Within r2SCAN on HSE06 geometries, B-site Ni in zinc-blende boron nitride (charge +1, spin 1, about Cs symmetry, nucleus: N with 3 B at 1.55 to 1.56 Å and 1 Ni at 1.77 Å, 1.77 Å from the atom with the most spin) is found to have a ¹⁴N NQCC of 2.53 MHz and a spin-up minus spin-down electron count in the atom's Voronoi cell of 0.005 electrons.
Al-site Zn in AlN (aluminum nitride) (charge 0, spin 1/2, about C3v symmetry, nucleus: N with 3 Al at 1.90 Å and 1 Zn at 2.23 Å, with the most spin) was studied in r2SCAN on HSE06 geometries, where its ¹⁴N NQCC equals 4.75 MHz and its spin-up minus spin-down electron count in the atom's Voronoi cell equals 0.540 electrons.
A H interstitial defect paired with N-site As in GaN (gallium nitride) (charge 0, spin 1/2, about Cs symmetry, nucleus: N with 4 Ga at 1.90 to 1.96 Å, 1.96 Å from the atom with the most spin, mean of 2 alike) was studied in HSE06 (remark: this charge is never the stable one; the sign means little, as η is near 1), where its ¹⁴N NQCC equals 0.87 MHz and its quadrupolar asymmetry parameter η$_Q$ equals 0.95.
Within r2SCAN on HSE06 geometries, Si-site Ti paired with Si-site Al in β-silicon nitride in P6$_3$/m, hexagonal (charge 0, spin 1/2, about C1 symmetry, nucleus: N with 2 Si at 1.77 Å and 1 Al at 1.90 Å, with the most spin) is found to have a ¹⁴N NQCC of 3.16 MHz and a spin-up minus spin-down electron count in the atom's Voronoi cell of 0.596 electrons.